First-principles data

Task: estimate the PBEsol on HSE06 geometries result for Sr on Hf's site in HfZrO4 (Pc) (polar orthorhombic phase, Hf and Zr in alternate (001) planes, charge -1, spin 1/2, about C1 symmetry, nucleus: Zr with 7 O at 2.03 to 2.29 Å, 4.01 Å from the atom with the most spin) (remark: this charge is never the stable one; the isotropic part is numerically unsure by about 3 MHz; the isotropic part lacks core polarization).
Answer: isotropic ⁹¹Zr hyperfine coupling a -11.2 MHz

Task: estimate the DD-RSH-CAM result for a Pd_i center in zinc-blende CdS (remark: a lower state may be missing; a further charge may be stable; a charge may not be stable; this method missed its lab check).
Answer: highest stable charge 2 e

Task: estimate the HSE06 ΔSCF on r²SCAN+rVV10 geometries result for a C atom (bonded to 3 H and Si, and to Al of the surface; one of 2 alike) of intact adsorbed SiMe3Cl on AlN(0001), with three F for every four top Al atoms (coverage 1.00 per nm²) (remark: its lab check passed, but had no case like this; the slab has an unscreened polarization field; the slab's own field lowers the top's lines by roughly 0.55 eV against the substrate's; at best metastable, as a reacted form is lower; a bond of the surface opens).
Answer: core-level C 1s binding energy (from the vacuum level of the adsorbate-free surface, calibrated to one measured line) 290.86 eV

Q: What does HSE06 on r²SCAN+rVV10 geometries give for Cl_Se-substituted γ-InSe (R3m) at an Cl fraction of 3.12% on the Se site, 5.3×10²⁰ cm⁻³ (bulk layered crystal, ordered array of neutral dopants, site bonded to 3 In in the upper half of its layer (along z), undoped r2SCAN+rVV10 lattice, no SOC) (remark: this method missed its lab check)?
A: The calculated change in the band gap (undoped host with as many electrons in jellium) is -0.030 eV.

Q: What does transition-state theory on r²SCAN+rVV10 give for one He atom in a-Y2Si2O7 (at one cell's bottleneck, in a ring of 3 Y, 3 Si and 6 O atoms, centred 1.92 Å from the nearest atom of the undisturbed glass, closest contact He to O 2.19 Å) (remark: not checked against measurements; a learned potential made the glass; uncertain by an order of magnitude or more; a real film may be far more permeable)?
A: The log10 of the permeability in mol/(m s Pa) (that cell's, dilute gas, 25 °C) is -27.9, the log10 of the permeability in mol/(m s Pa) (that cell's, dilute gas, 200 °C) is -22.5, the log10 of the permeability in mol/(m s Pa) (that cell's, dilute gas, 400 °C) is -19.8 and the log10 of the permeability in mol/(m s Pa) (that cell's, dilute gas, 900 °C) is -17.0.

Q: What does BEEF-vdW on rev-vdW-DF2 geometries give for an ordered monolayer of the phosphonic acid C6H6F9O3P (R-PO(OH)2 → RPO3H* + H*, R = 1H,1H,2H,2H-perfluorohexyl, H* on a surface anion) on uncoated wurtzite-phase ZnO (10-10) (remark: this kind of calculation missed its lab check)?
A: The packing density with the lowest energy per molecule (out of 1.99, 2.39 and 2.98) is 2.98 molecules/nm².

Q: What does r²SCAN+rVV10//rev-vdW-DF2 give for the reaction CH3OH* → CH2OH* + H* on Ru(10-15) precovered with 8.9 CO per nm² (1.35 nm² cell) (remark: not checked against measurements; the search may have missed a lower arrangement of the layer)?
A: The reaction energy (each species adsorbed separately) is 0.10 eV.

Q: What does rev-vdW-DF2 give for the band of the C-C stretch of CH3 bonded to C (mixed with the rock of CH2 bonded to C and Ru; the higher in wavenumber of 2 such; one mode per cell) at the reacting site after the step Ru(dmbd)(CO)3 → Ru(dmbd)(CO)2* + CO* (dmbd = 2,3-dimethylbutadiene) on bare Mo(110) (1.1 nm² cell) (remark: such values missed their lab check in r2SCAN+rVV10; the product may have lower forms)?
A: The harmonic wavenumber is 892 cm-1.

Q: What does r²SCAN give for Cr diffusing by the vacancy mechanism in trigonal Al3Ni2 (P-3m1, No. 164) (substitutional on the Al site, paired with V_Al) (remark: not checked against measurements; an upper bound; activation energies built on it missed their lab check)?
A: The migration barrier (within the (001) plane) is 0.75 eV, the upper bound on the migration barrier (in all three dimensions) is 1.28 eV and the top of the highest hop in which the guest moves (above the lowest guest-vacancy pair) is 0.52 eV.

Q: What does HSE06 ΔSCF on r²SCAN geometries give for Mg on Ga's site next to O on P's site in zinc-blende GaP (F-43m) (charge -2, atom: Mg with 1 O at 1.98 Å, 3 P at 2.58 to 2.63 Å and 1 Ga at 2.88 Å, part of the defect) (remark: such values missed their lab check, which had only other elements; one k-point can split like atoms by about 0.3 eV; the frozen core may make Mg's shifts 10 to 20% too large)?
A: The core-level Mg 2p binding-energy shift (relative to Mg on Ga's site at charge -1) is 0.23 eV.

Task: estimate the HSE result for an O atom (bonded to 3 Al at 1.77 to 1.80 Å; 2.2 Å from the defect's centre; 2.7 Å into the amorphous Al2O3 from the interface) at an O vacancy (charge +2; 1.7 Å into the amorphous Al2O3 from the interface) in a stack of Al2O3 on the cation-terminated In0.5Ga0.5As(001) surface (remark: one small model of the interface; the alloy is an ordered stand-in).
Answer: intrinsic-atomic-orbital (IAO) charge of O (ground state) -0.90 e

Task: estimate the ωB97X-D3(BJ) result for gaseous Ti(tBu)(OMe)3⁺ (doublet, cation of: (tert-butyl)trimethoxotitanium).
Answer: Ti-C distance (center to ligand) 2.318 Å, Ti-O distance (center to ligand) 1.745 Å, smallest C-Ti-O angle 105 degrees, largest C-Ti-O angle 106 degrees and O-Ti-O angle 113 degrees

Task: estimate the optB88-vdW//rev-vdW-DF2 result for CHCHCCCH adsorbed on Co/Si-terminated CoSi2(110) (remark: the same calculation in rev-vdW-DF2 missed its lab check; the surface itself rearranges).
Answer: formation energy (against CH4(g) and H2(g)) 5.93 eV

Task: estimate the ωB97M-V//ωB97X-D3(BJ) result for Sc(N(CH3)2)3(g) + N2H4(g) → Sc(N(CH3)2)2(NH2NH)(g) + HN(CH3)2(g).
Answer: Eckart tunneling factor at the highest transition state (100 °C) 1, Eckart tunneling factor at the highest transition state (200 °C) 1, Eckart tunneling factor at the highest transition state (300 °C) 1 and Eckart tunneling factor at the highest transition state (400 °C) 1

Q: What does HSE give for V_O + H near the interface of a-HfO2 on a-Al2O3 (a-Al2O3 side of interface 1, d = 0.1 Å) (remark: one site in one model; a metastable level; this method missed its lab check)?
A: The transition level above valence band of amorphous HfO2 (0/-1) is 4.42 eV.

Task: estimate the HSE result for O_i near the a-Al2O3/a-InGa3Zn2O8 interface (2.2 Å into the amorphous InGa3Zn2O8 from interface 1, bonded to 1 Al + 1 In + 1 Zn at charge +2, bonded to 2 Al + 1 Ga + 1 Zn at charge -2, Fermi level at the VBM of amorphous InGa3Zn2O8, against O2 molecules) (remark: one site in one model; the defect moves or rebonds away from this site; its depth differs with its charge; not checked against measurements).
Answer: formation energy (charge -2) 4.79 eV

Task: estimate the GGA-PBEsol result for CaTiO3 in the perovskite structure with 1 La and 1 Sc substituting for Ca and Ti, respectively, per 8 f.u. (stress-free P1 structure, one SQS configuration) (remark: not checked against measurements).
Answer: calculated band gap 2.34 eV

Q: What does r²SCAN + one-dimensional multiphonon theory with HSE06 coupling give for a Cl_C center in diamond (C) (spin magnetic moments of 2 and 3 μB in charge states +1 and 0, respectively) (remark: the spin is unsure; the carrier changes its orbital on the way; from an extrapolated curve; other routes probably dominate; such values missed their lab check badly, and real capture can be far faster)?
A: The direct multiphonon capture cross-section at 300 K (electron capture at charge +1) is 4.1e-20 cm² and the direct multiphonon capture cross-section at 300 K (hole capture at charge 0) is 6.7e-21 cm².

Task: estimate the HSE06 on r²SCAN+rVV10 geometries result for w-AlN with 6.25% Zr and 2.08% compensating vacancies on the cation sublattice (Al44Zr3N48 SQS (one configuration), (0001) film strained biaxially by +1%, homogeneous +P to -P or reverse switching through the layered hexagonal structure).
Answer: calculated band gap (at the transition state) 3.65 eV

Q: What does r²SCAN give for an O atom (bonded to 1 In and 3 Zn; 3.23 Å from the defect) at an O vacancy holding one H (charge +1; as H on metal; the missing O was bonded to 4 Zn; nearest metals Zn at 1.9 Å, Zn at 2.0 Å, Zn at 2.2 Å, Zn at 2.3 Å and Zn at 2.7 Å) in amorphous InZnO_x (In/Zn = 1/5) (remark: such values missed their lab check; a learned potential made the glass)?
A: The quadrupole coupling C_Q of ¹⁷O is 2.19 MHz and the field-gradient asymmetry η is 0.80.

Task: estimate the r²SCAN result for an additional B atom in a-WSi2 (in one cell, at the highest saddle of the easiest endless path, with nearby atoms Si 1.96, Si 2.03, W 2.16, W 2.28, W 2.50 Å away, without zero-point energy) (remark: not checked against measurements; for H in metallic glasses such barriers are mostly above the measured ones; a learned potential made the glass).
Answer: activation energy of permeation (per atom, from α-rhombohedral B) 1.76 eV

Q: What does GGA-PBEsol give for polar orthorhombic (Pca21) Hf0.5Zr0.5O2 with Zn on 3.12% of the cation sites and compensating vacancies on 1.56% of the O sites ((111) film at +2% biaxial strain, one quasi-random Zr16Hf15ZnO63 cell, single domain, axis 1 the long one and 3 along the polarization as counted from fluorite) (remark: not checked against measurements)?
A: The piezoelectric constant e33 is -1.20 C/m², the piezoelectric constant e31 is -2.22 C/m², the piezoelectric constant e32 is -1.75 C/m², the piezoelectric constant e15 is -0.32 C/m² and the piezoelectric constant e24 is 0.73 C/m².

Task: estimate the BEEF-vdW on rescaled rev-vdW-DF2 geometries result for Cu in place of one Ti atom 4.5 Å below the Ti(0001) surface (remark: the same calculation in rev-vdW-DF2 missed its lab check on pure metals; magnetic, but relaxed without spin).
Answer: substitution energy (Cu taken from solid Cu, Ti returned to solid Ti) 0.09 eV

Q: What does r²SCAN+rVV10 give for tetragonal SrTiO3(001) with SrO termination, initially bare, after uptake of 7.4 HF/nm² (1.21 nm² supercell) (remark: a rebuilt layer, which a real surface needn't reach)?
A: The mean Bader charge before the modification (lifted surface Sr bonded to 4 F of the added atoms) is 1.61 e and the mean Bader charge after the modification (lifted surface Sr bonded to 4 F of the added atoms) is 1.72 e.

Task: estimate the RPBE result for a twofold-coordinated O with a dangling bond (bonded to two Hf) near the a-HfO2/monolayer-WSe2 interface (1.2 Å into the amorphous HfO2 from interface 2, total charge 0, reaction: O-H + H′2 → O-H′ + HH′) (remark: one path at one site in one model; an end point may not be fully relaxed; more than one step, with one saddle converged; not checked against measurements).
Answer: forward barrier 1.03 eV and reverse barrier 1.03 eV

Task: estimate the r²SCAN result for an O atom (bonded to 2 In and 1 Zn; 3.46 Å from the defect) at interstitial H (charge +1; as a hydroxyl; nearest metals Ga at 2.7 Å, In at 2.7 Å, In at 2.8 Å, In at 2.9 Å and In at 3.0 Å) in amorphous InGaZnO_x (In/Ga/Zn molar ratio 4/1/1) (remark: not checked against measurements; a learned potential made the glass; includes a lasting rearrangement of the glass; without the cell's charged background, about 0.2 eV higher per unit of positive charge; with the core hole its sign may differ).
Answer: initial-state O 1s binding-energy shift (relative to its element's mean in the defect-free film) 0.25 eV and initial-state O 1s binding-energy shift (relative to the same atom without the defect) 0.26 eV

Q: What does HSE06 (partly with r²SCAN force constants) + T-matrix and Boltzmann transport give for a Ga_Zn center in TeZn (defect charge +1, carrier-phonon scattering not included) (remark: the same calculation in r2SCAN missed its lab check on dopants that give free carriers; the defect's scattering is probably a little low)?
A: The lattice thermal conductivity at 300 K (1e17 defects/cm³) is 17.9 W/(m K), the lattice thermal conductivity at 300 K (1e18 defects/cm³) is 17.9 W/(m K), the lattice thermal conductivity at 300 K (1e19 defects/cm³) is 17.8 W/(m K), the lattice thermal conductivity at 300 K (1e20 defects/cm³) is 16.9 W/(m K) and the lattice thermal conductivity at 300 K (1e21 defects/cm³) is 12.0 W/(m K).

Task: estimate the PBEsol + harmonic transition-state theory on rescaled r²SCAN geometries and vibrations result for Cl interstitial migration in cubic V (Im-3m, No. 229) (at 1 bar Cl2, assuming a dilute solution and no compound formation) (remark: not checked against measurements; run without spin, though r2SCAN would give the crystal moments).
Answer: log10 of the permeability in atoms/(m s) (100 °C) -2.2, log10 of the permeability in atoms/(m s) (400 °C) 6.5 and log10 of the permeability in atoms/(m s) (800 °C) 10.7

Q: What does RPBE//r²SCAN+rVV10 give for the reaction O-Ta(NMe2)4* + H2S → O-Ta(NMe2)3(SH)* + HNMe2 (co-reactant's ligand exchange; following O-H* + Ta(NMe2)5 → O-Ta(NMe2)4* + HNMe2; the grafted Ta is bonded to one O of the surface) on α-cristobalite SiO2(101) with 4.9 single silanols per nm² (1.63 nm² cell) (remark: not checked against measurements)?
A: The adsorption energy before reaction (negative if bound) is -0.01 eV, the reaction energy (from the separated reactants to the separated products) is -0.97 eV, the reaction energy (from the separated reactants to the separated products, at the best site found) is -0.97 eV, the reaction energy (from the separated reactants to the adsorbed products, before desorption) is -0.56 eV and the desorption energy of the gaseous product is -0.41 eV.

Q: What does PW6B95-D3(BJ)//ωB97X-D3(BJ) give for the gas-phase abstraction Si(CH3)3(N(CH3)2) + F → Si(CH3)3(N(CH2)(CH3)) + HF?
A: The reaction enthalpy at 298 K is -186.9 kJ/mol.

Task: estimate the r²SCAN+rVV10 on rev-vdW-DF2 geometries result for an ordered monolayer of the amine C8H19N (R-NH2 → RNH2*, R = octyl) on pristine Ir(111) (remark: not checked against measurements; a thicker slab probably binds a little more strongly; a small difference, which magnifies errors).
Answer: reaction energy per added molecule (on going from 3.93 to 4.49 per nm², negative if favourable) -0.4 eV and reaction energy per added molecule (on going from 4.49 to 5.24 per nm², negative if favourable) -1.2 eV

Q: What does HSE06 on r²SCAN geometries give for an O atom (bonded to 2 In, 1 Ga and 1 Zn; 3.21 Å from the defect) at an O vacancy with one H 2.3 Å away (charge -1; as H on metal; the missing O was bonded to 2 In and 1 Zn; the metals nearest to the vacant site are In at 1.6 Å, In at 1.8 Å, Zn at 2.3 Å, Zn at 2.8 Å and Zn at 3.3 Å) in amorphous In-Ga-Zn oxide (In:Ga:Zn = 2:1:2) (remark: such values missed their lab check; a learned potential made the glass; metals trap two of the electrons, and in HSE06 such forms are almost never as stable as charge +1)?
A: The quadrupole coupling C_Q of ¹⁷O is 3.22 MHz.